## Zr9Ni2P4 (space group P4/mbm)
r2SCAN results
interband ε2 (0.5 eV): 77
interband ε2 (0.75 eV): 46
interband ε2 (1 eV): 30
interband ε2 (1.25 eV): 24
interband ε2 (1.5 eV): 22
interband ε2 (2 eV): 19

## Y6Ru5Zn (space group Immm)
r2SCAN results
interband ε2 (0.5 eV): 77
interband ε2 (0.75 eV): 46
interband ε2 (1 eV): 40
interband ε2 (1.25 eV): 24
interband ε2 (1.5 eV): 20
interband ε2 (2 eV): 12

## MnRhGa (space group P6_3/mmc)
r2SCAN results
interband ε2 (0.5 eV): 54
interband ε2 (0.75 eV): 47
interband ε2 (1 eV): 33
interband ε2 (1.25 eV): 23
interband ε2 (1.5 eV): 19
interband ε2 (2 eV): 16

## HfPdPt6 (space group P4/mmm)
r2SCAN results
interband ε2 (0.5 eV): 98
interband ε2 (0.75 eV): 93
interband ε2 (1 eV): 43
interband ε2 (1.25 eV): 27
interband ε2 (1.5 eV): 23
interband ε2 (2 eV): 24

## Sc2MgPd4Zn (space group R-3m)
r2SCAN results
interband ε2 (3 eV): 8.2
interband ε2 (5 eV): 8.6

## TaPd2Pt4 (space group C2/m)
r2SCAN results
interband ε2 (0.5 eV): 106
interband ε2 (0.75 eV): 80
interband ε2 (1 eV): 55
interband ε2 (1.25 eV): 47
interband ε2 (1.5 eV): 43
interband ε2 (2 eV): 26

## Hf2Au2Al (space group Cmmm)
r2SCAN results
interband ε2 (3 eV): 14
interband ε2 (5 eV): 8.5

## Ca3Pt4Ga7 (space group C2/m)
r2SCAN results
interband ε2 (0.5 eV): 106
interband ε2 (0.75 eV): 68
interband ε2 (1 eV): 48
interband ε2 (1.25 eV): 33
interband ε2 (1.5 eV): 27
interband ε2 (2 eV): 19

## La3BiS2 (space group P-3m1)
r2SCAN+rVV10 results
interband ε2 (3 eV): 7.2
interband ε2 (5 eV): 5.8

## Ca2Pt3AlSi4 (space group P-4m2)
r2SCAN results
interband ε2 (0.5 eV): 72
interband ε2 (0.75 eV): 39
interband ε2 (1 eV): 22
interband ε2 (1.25 eV): 18
interband ε2 (1.5 eV): 16
interband ε2 (2 eV): 11

## Co5Ir (space group Cmmm)
r2SCAN results
interband ε2 (0.5 eV): 70
interband ε2 (0.75 eV): 39
interband ε2 (1 eV): 33
interband ε2 (1.25 eV): 37
interband ε2 (1.5 eV): 32
interband ε2 (2 eV): 26

## Sr2MgTaO6 (space group Fm-3m)
r2SCAN results
interband ε2 (0.5 eV): 6.7
interband ε2 (0.75 eV): 3.5
interband ε2 (1 eV): 1.1
interband ε2 (1.25 eV): 0.40
interband ε2 (1.5 eV): 0.34
interband ε2 (2 eV): 0.16

## HfAu6Zn6 (space group P6/mmm)
r2SCAN results
interband ε2 (0.5 eV): 77
interband ε2 (0.75 eV): 67
interband ε2 (1 eV): 60
interband ε2 (1.25 eV): 47
interband ε2 (1.5 eV): 37
interband ε2 (2 eV): 25

## CaIn2Bi (space group I-4m2)
r2SCAN+rVV10 results
interband ε2 (3 eV): 11
interband ε2 (5 eV): 4.4

## LaRhZn (space group Pnma)
r2SCAN results
interband ε2 (0.5 eV): 78
interband ε2 (0.75 eV): 45
interband ε2 (1 eV): 33
interband ε2 (1.25 eV): 27
interband ε2 (1.5 eV): 24
interband ε2 (2 eV): 22

## CaCu6As2 (space group P4/mmm)
r2SCAN results
interband ε2 (0.5 eV): 26
interband ε2 (0.75 eV): 29
interband ε2 (1 eV): 24
interband ε2 (1.25 eV): 25
interband ε2 (1.5 eV): 17
interband ε2 (2 eV): 12

## BaMg6In4 (space group P-6m2)
r2SCAN results
interband ε2 (3 eV): 11
interband ε2 (5 eV): 2.2

## Rh3GeB (space group P4/mbm)
r2SCAN results
interband ε2 (3 eV): 15
interband ε2 (5 eV): 11

## Ni2N (space group P4/mmm)
r2SCAN results
interband ε2 (3 eV): 13
interband ε2 (5 eV): 5.7

## TiTa5Mn6 (space group Cmmm)
r2SCAN results
interband ε2 (3 eV): 30
interband ε2 (5 eV): 17

## Mn2Fe4Ga2C (space group P4/mmm)
r2SCAN results
interband ε2 (0.5 eV): 49
interband ε2 (0.75 eV): 38
interband ε2 (1 eV): 28
interband ε2 (1.25 eV): 24
interband ε2 (1.5 eV): 25
interband ε2 (2 eV): 20

## Y2RhSe (space group Cmcm)
r2SCAN results
interband ε2 (0.5 eV): 28
interband ε2 (0.75 eV): 11
interband ε2 (1 eV): 8.8
interband ε2 (1.25 eV): 12
interband ε2 (1.5 eV): 15
interband ε2 (2 eV): 15

## Ni2AgGa2 (space group P4/mbm)
r2SCAN results
interband ε2 (3 eV): 13
interband ε2 (5 eV): 11

## CsYbS2 (space group R-3m)
r2SCAN+rVV10 results
interband ε2 (3 eV): 1.6
interband ε2 (5 eV): 3.3

## LaMg7Ag5 (space group Imm2)
r2SCAN results
interband ε2 (3 eV): 7.5
interband ε2 (5 eV): 3.4

## La4Ga2O (space group I4/mmm)
r2SCAN results
interband ε2 (3 eV): 8.6
interband ε2 (5 eV): 6.5

## SrPdSi2 (space group Cmcm)
r2SCAN results
interband ε2 (3 eV): 9.4
interband ε2 (5 eV): 6.4

## Ba2Rh4InSn3 (space group P-4m2)
r2SCAN results
interband ε2 (3 eV): 6.7
interband ε2 (5 eV): 5.1

## ordered NbW2.5Mo2.5 (space group C2/m)
r2SCAN results
interband ε2 (0.5 eV): 44
interband ε2 (0.75 eV): 24
interband ε2 (1 eV): 28
interband ε2 (1.25 eV): 32
interband ε2 (1.5 eV): 31
interband ε2 (2 eV): 26

## BaCoSi2 (space group Pmmn)
r2SCAN results
interband ε2 (0.5 eV): 23
interband ε2 (0.75 eV): 31
interband ε2 (1 eV): 23
interband ε2 (1.25 eV): 17
interband ε2 (1.5 eV): 16
interband ε2 (2 eV): 12

## ScZr2TaO (space group P4/mmm)
r2SCAN results
interband ε2 (3 eV): 12
interband ε2 (5 eV): 8.7

## Sr2Pd6ZnB (space group R-3m)
r2SCAN results
interband ε2 (0.5 eV): 17
interband ε2 (0.75 eV): 14
interband ε2 (1 eV): 23
interband ε2 (1.25 eV): 22
interband ε2 (1.5 eV): 23
interband ε2 (2 eV): 23